Simulation summary

A neutral C interstitial in SrRhNiGa2 (I-4m2) (25-atom cell) was studied in SOGGA, where its density of states within about 0.4 eV of the Fermi level equals 0.482 states/eV per atom. A neutral Ga-on-Al antisite defect in InGa2AlAs4 (I-4) (32 atoms per supercell, pure elements as reference) was studied in HSE (remark: doubtful: it includes the strain energy of another functional's geometry), where its formation energy equals 0.3 eV. Within MACE-MPA-0 (machine-learned potential), a neutral Cu vacancy in SrScCuTe3 (Cmcm) (36-atom cell, from the pure elements) is found to have a formation energy of 0.1 eV. Within optB88-vdW, an isolated sheet of SnPt2Se6 (P-31m) (thickness 1 layer) (remark: doubtful) is found to have a hole mass (harmonic mean over directions) of 0.717 m_e. A neutral Y-on-Co antisite defect in Mg3Y2Co2 (Cmmm) (35-atom host supercell) was studied in r²SCAN, where its density of states within about 0.4 eV of the Fermi level equals 0.637 states/eV per atom, its spin polarisation near the Fermi level equals -8.58 %, its net spin moment of the cell equals 6.904 μB and its largest spin moment on one atom equals 1.501 μB. The (001) surface of Y3Ge2Si2 (C2/m) (13.4 Å film) was studied in PET-OMat-S (machine-learned potential), where its surface energy equals 0.9 J/m2. A neutral Ca monovacancy in LiCaN (P42/mmc) (24-atom host supercell) was studied in PBEsol+SOC, where its largest spin moment on one atom equals 0.317 μB and its largest orbital moment on one atom, in size equals 0.001 μB. Within GAM, In substituting for Ti in B2 TiRu (Pm-3m) (1 in 16) (remark: doubtful: it includes the strain energy of another functional's geometry) is found to have a substitution energy of 1.2 eV. Cu2SnTe3(010) (Imm2) (t_film = 6.4 Å) was studied in r²SCAN, where its mean distance to the nearest neighbour equals 2.558 Å, its distance between the film's outermost nuclei equals 4.820 Å and its shortest distance between two atoms equals 2.517 Å. The (010) surface of Hg3Zn2SeTe4 (Imm2) (8.9 Å film) was studied in HSE, where its electron affinity equals 4.0 eV. Within SevenNet-0 (machine-learned potential), Zr2Nb2CN3 (R3m) is found to have a formation energy of -1.2 eV/atom. Mg2ZnNiO4 (Cmmm) was studied in MACE-MPA-0 (machine-learned potential) (remark: not the ground state), where its bulk modulus equals 166 GPa. A Te dopant on a P site in W2Fe3P (P63/mmc) (1 out of 6) was studied in GGA-PBEsol, where its density of states within about 0.4 eV of the Fermi level equals 1.201 states/eV per atom, its spin polarisation near the Fermi level equals -25.00 %, its net spin moment of the cell equals 12.37 μB and its largest spin moment on one atom equals 0.888 μB. The (100) surface of Ba4SbTe2Br (I4/mmm) (13.8 Å film) was studied in GGA-PBEsol, where its electron affinity equals 2.7 eV. Within OFR2, Sc substituting for Hf (site 1 of 2) in Hf3ZrC4 (P4/mmm) (1 in 12) is found to have a density of states within about 0.4 eV of the Fermi level of 0.167 states/eV per atom. BiAlTe3 (P21/m) was studied in PET-OMat-S (machine-learned potential), where its shear modulus (Hill average) equals 4.69 GPa, its Young's modulus (Hill average) equals 12.64 GPa, its Poisson's ratio (Hill average) equals 0.348, its longitudinal speed of sound in a polycrystal equals 1.964 km/s, its transverse speed of sound in a polycrystal equals 0.948 km/s and its elastic Debye temperature equals 93.23 K. Ta3Mo2 (I4/mmm) was studied in r²SCAN, where its density of states within about 0.4 eV of the Fermi level equals 0.862 states/eV per atom. BaCaAg2Zn2 (P-3m1) was studied in HSE, where its calculated band gap equals 0.0 eV. A Cl dopant on a Te site (site 1 of 2) in Cd7S2Se3Te2 (Cm) (1 out of 6) was studied in r²SCAN, where its calculated widest gap near the Fermi level equals 0.264 eV and its calculated gap between filled and empty levels equals 0.000 eV. Pt2Ge (P31m) was studied in rev-vdW-DF2, where its density of states within about 0.4 eV of the Fermi level equals 0.249 states/eV per atom. Within r²SCAN, Li2La4AgAuO4Se4 (I-42m) is found to have an electron effective mass of 0.32 m_e. The (110) surface of Mn5Fe2Ni3 (P4/mmm) (8.1 Å film) was studied in MEAM (force field), where its surface energy equals 1.3 J/m2. Within TM, SrTcO3 (C2/m) is found to have a calculated widest gap near the Fermi level of 0.506 eV and a calculated gap between filled and empty levels of 0.506 eV. Within r²SCAN, In2Ga6AsPBi6 (Imm2) is found to have an energy of mixing from InGa3AsBi3 and InGa3PBi3 in the Amm2 structure of 0.278 meV/atom. BaVRuO6(11-20) (P312) (t_film = 7.7 Å) was studied in HSE12 (remark: not the ground state), where its calculated band gap equals 2.6 eV. Within GGA-PBEsol, a neutral P-on-Cu antisite defect in UCu2P2O10 (C2/m) (30-atom host supercell) is found to have a mean outward shift of the defect site's first shell of neighbours of 0.180 Å and a largest shift of a host atom of 0.677 Å. A F dopant on an O site in Fe2O3 (R-3c) (with 16.7% fluorine) was studied in r²SCAN (remark: doubtful: the cells may be in different spin or electronic states, so their differences needn't come from the stated change), where its net spin moment of the cell equals 19 μB. Within r2SCAN+rVV10, Ti3Cu4Ge2(10-10) (P-62m) (t_film = 10.6 Å) (remark: doubtful: it includes the strain energy of another functional's geometry) is found to have a surface energy of 2.3 J/m2. Hf8C2N3(110) (C2/m) (t_film = 11.0 Å) was studied in DFT-LDA (remark: doubtful: it includes the strain energy of another functional's geometry), where its surface energy equals 2.7 J/m2. FePt2(101) (I4/mmm) (t_film = 13.2 Å) was studied in GGA-PBEsol, where its surface energy equals 2.3 J/m2. The (010) surface of WMoGe2Si2 (Amm2) (9.2 Å film) was studied in GGA-PBEsol, where its surface energy equals 2.2 J/m2. The (001) surface of ScTiSi (P4/nmm) (21.5 Å film) was studied in r²SCAN, where its surface energy equals 1.1 J/m2.